DFT results

Q: What does DFT (LDA) give for a neutral vacancy on the potassium sublattice in Cd1 Cs1 K1 Sn1 in Amm2, orthorhombic (32-site supercell) (remark: doubtful: the moment doesn't fit the electron count, so bands are partly filled on this k-mesh)?
A: The total spin magnetic moment of the cell is 0.728 μB and the largest local magnetic moment (spin contribution) is 0.145 μB.

Q: What does DFT-r2SCAN give for a (10-10)-oriented Ga1 O1 Sc3 surface in P6₃/mmc, hexagonal (15.8 Å slab)?
A: The computed bandgap energy is 0.0 eV.